Calculated properties

Task: estimate the PBEsol on HSE06 geometries result for germanium substituting for hafnium in monoclinic HZO in Pc (polar orthorhombic phase, Hf and Zr in alternate (001) planes, charge -1, spin 1/2, about C1 symmetry, nucleus: O with 1 Ge at 1.93 Å, 1 Hf at 2.07 Å and 1 Zr at 2.19 Å, 1.93 Å from the atom with the most spin) (remark: this charge is never the stable one).
Answer: isotropic ¹⁷O hyperfine coupling a -46.3 MHz, axial ¹⁷O hyperfine coupling b (A∥ = a + 2b) -11.1 MHz, quadrupole coupling eQVzz/h of ¹⁷O -3.61 MHz and net spin on the atom (in its Voronoi cell) 0.074 electrons

Task: estimate the HSE06 result for Sb on Ga's site in InGaZnO4 in P2/m (Ga and Zn ordered in rows, charge +1, spin 1/2, about Cs symmetry, nucleus: O with 1 Ga at 1.88 Å, 1 Sb at 2.02 Å and 1 Zn at 2.03 Å, 2.02 Å from the atom with the most spin, mean of 2 alike) (remark: this charge is never the stable one).
Answer: isotropic ¹⁷O hyperfine coupling a -177 MHz, axial ¹⁷O hyperfine coupling b (A∥ = a + 2b) -22.2 MHz, quadrupole coupling eQVzz/h of ¹⁷O 5.36 MHz, field-gradient asymmetry η 0.60, net spin on the atom (in its Voronoi cell) 0.148 electrons and net s spin on the atom (in its PAW sphere) 0.020 electrons

Q: What does r2SCAN on HSE06 geometries give for N on O's site in alpha-quartz GeO2 in P3121 (charge 0, spin 1/2, about C1 symmetry, nucleus: O with 2 Ge at 1.74 to 1.75 Å, 2.98 Å from the atom with the most spin) (remark: in a test radical the isotropic part was over 25% off the all-electron value)?
A: The isotropic ¹⁷O hyperfine coupling a is -0.86 MHz and the axial ¹⁷O hyperfine coupling b (A∥ = a + 2b) is -3.76 MHz.

Task: estimate the DD-PBE0 on HSE06 geometries result for interstitial carbon in m-zirconium dioxide (charge -1, spin 1/2, about C1 symmetry, nucleus: O with 4 Zr at 2.13 to 2.34 Å, 2.62 Å from the atom with the most spin) (remark: this charge is never the stable one).
Answer: isotropic ¹⁷O hyperfine coupling a -4.75 MHz, axial ¹⁷O hyperfine coupling b (A∥ = a + 2b) -3.00 MHz, quadrupole coupling eQVzz/h of ¹⁷O -0.59 MHz and net spin on the atom (in its Voronoi cell) 0.020 electrons